crystal  system  theory  remark  result
CHCHC on the (10-11) surface of ruthenium  -  rev-vdW-DF2  -  net Bader charge on the adsorbate -0.92 e; work function change on adsorption (one adsorbate per 0.93 nm²) -0.54 eV; highest harmonic wavenumber of the adsorbate 2998 cm-1
CHCHCHCHC on Al/Rh-terminated RhAl(110)  -  rev-vdW-DF2  -  net Bader charge on the adsorbate -1.25 e; work function change on adsorption (one adsorbate per 1.01 nm²) -0.64 eV; highest harmonic wavenumber of the adsorbate 3084 cm-1
aniline adsorbed on bare TiN(100)  coverage 0.86 per nm², intact  r²SCAN+rVV10  -  net Bader charge on the adsorbate -0.05 e; work function change on adsorption -0.45 eV
SiMe3(NMe2) adsorbed on amorphous SiO2 with 4.1 F per nm²  molecularly adsorbed at 0.69 per nm²  r²SCAN+rVV10  one small patch, and a learned potential made the glass; the surface is metastable, as it has a lower form  net Bader charge on the adsorbate 0.04 e; vacuum level shift on adsorption -0.14 eV
HfBr4/Mo(110), clean surface  molecularly adsorbed at 0.89 per nm²  r²SCAN+rVV10  partly dissociated, with a bond stretched by over 18%  net Bader charge on the adsorbate -0.96 e; work function change on adsorption -0.60 eV
Cu(acac)2 adsorbed on Al-terminated θ-CuAl2(001) precovered with 1.6 CH3CH(CH2)CH3 per nm²  1.83 nm² cell, acac: acetylacetonate  rev-vdW-DF2  a bond is so stretched that an adsorbate may be little more than its pieces; the layer rearranges into a lower form than its reference; a pose with a barely broken bond is lower; an adsorbed state may be short-lived; it may split as it lands  net Bader charge on the adsorbate -3.21 e; work function change on adsorption -0.51 eV; highest harmonic wavenumber of the adsorbate 3108 cm-1
CCHCO on the (211) surface of rhodium  -  rev-vdW-DF2  -  net Bader charge on the adsorbate -0.53 e; work function change on adsorption (one adsorbate per 1.07 nm²) 0.34 eV; highest harmonic wavenumber of the adsorbate 3002 cm-1
TiCl4 on fluorinated r-TiO2(110) with terminal and bridging F densities of 5.2 and 5.2 nm⁻²  molecularly adsorbed at 0.87 per nm²  r²SCAN+rVV10  the surface is metastable, as it has a lower form  net Bader charge on the adsorbate 0.04 e; vacuum level shift on adsorption 0.07 eV
CH3CH(CH2)OH adsorbed on Ir(111)  -  rev-vdW-DF2  -  net Bader charge on the adsorbate -0.04 e; work function change on adsorption (one adsorbate per 1.03 nm²) -1.04 eV; highest harmonic wavenumber of the adsorbate 3515 cm-1
BHN(C(CH3)(NCH3))(CH3)(ad) on the copper (111) crystal face  -  rev-vdW-DF2  -  net Bader charge on the adsorbate -0.17 e; work function change on adsorption (one adsorbate per 0.9 nm²) -1.77 eV; highest harmonic wavenumber of the adsorbate 3068 cm-1
SiHN(C(CH3)(NCH3))(CH3) adsorbed on Si-terminated IrSi(011) (axes b < a < c)  -  rev-vdW-DF2  -  net Bader charge on the adsorbate 0.65 e; work function change on adsorption (one adsorbate per 1.57 nm²) -1.22 eV; highest harmonic wavenumber of the adsorbate 3084 cm-1
SiMe3(OH) adsorbed on fluorinated monoclinic HfO2(-111), with 18.3 F per nm²  coverage 0.76 per nm², intact  r²SCAN+rVV10  the surface is metastable, as it has a lower form; a bond of the surface opens  net Bader charge on the adsorbate 0.11 e; vacuum level shift on adsorption -0.73 eV